{"formula": "CaS", "sg": "P63/mmc", "case": "-1% uniaxial strain along [11-20]", "xc": "r2SCAN meta-GGA", "calculated band gap [eV]": 3.0, "measured": "unstrained CaS (Fm-3m): band gap = 4.41 eV"}
{"formula": "CdHgSe2", "sg": "Cm", "case": "+1.5% biaxial strain in the (001) plane", "xc": "MS2", "remark": "doubtful: the gap is so narrow that the bands may be crossed or inverted", "calculated band gap [eV]": 0.0}
{"formula": "tungstenite (S₂W)", "sg": "P6₃/mmc", "case": "biaxially strained by +0.75% in the (0001) plane", "xc": "r2SCAN+D3(BJ)", "calculated band gap [eV]": 1.1, "measured": "unstrained S2W (2H, P63/mmc): band gap = 1.35 eV (single crystal, 300 K, indirect, optical absorption)"}
{"formula": "Ca₂LaO₆Ta", "sg": "R3̄", "xc": "M11", "calculated band gap [eV]": 10.6}
{"formula": "HgMg₂Se₆Zn₃", "sg": "P3m1", "xc": "N12-SX", "calculated band gap [eV]": 1.4}
{"formula": "AlSe₃TeTlZn", "sg": "P1", "case": "biaxially strained by -0.5% in the (001) plane", "xc": "HSE06 hybrid DFT", "calculated band gap [eV]": 1.4}
{"formula": "CaSe₃Sn₂", "sg": "Immm", "xc": "r2SCAN+rVV10", "calculated band gap [eV]": 0.6}
{"formula": "BCY", "sg": "P6̄m2", "xc": "BEEF-vdW", "calculated band gap [eV]": 0.0}